With DFT-HSE06, we obtain for CuCd2GaTe4 (space group I-42m) a calculated band gap of 1.3 eV. Calculations on Ti2VIn (space group No. 63) with DFT-r2SCAN yield a calculated band gap of 0.0 eV. With DFT-HSE06, we obtain for Hg2BeTe3 (space group No. 36) a calculated band gap of 1.2 eV. Calculations on AlSe (space group No. 166) with HSE06+D3 yield a calculated band gap of 1.6 eV. Calculations on Bi4CdO9 (space group No. 13) with DFT-HSE06 yield a calculated band gap of 2.3 eV. Calculations on SrCuSbOSe2 (space group No. 11) with DFT-HSE06 yield a calculated band gap of 1.9 eV. With DFT-HSE06, we obtain for CuAu2PO4 (space group No. 1) a calculated band gap of 1.4 eV. Calculations on Zn5SeS4 (space group No. 119) with G0W0 with spin-orbit coupling yield a calculated band gap of 3.4 eV.